First-principles data

Formula & Functional & Result \\
\hline
I41/a NbO2(101) on Fd-3m Si(111) & r²SCAN+rVV10 & closest atomic contact across the interface 1.69 Å \\
hexagonal Ni$_3$N (10$\bar{1}$1)/hexagonal MoSe$_2$ (0001) stack & r²SCAN+rVV10 & closest atomic contact across the interface 2.15 Å; interface dipole barrier -0.04 eV \\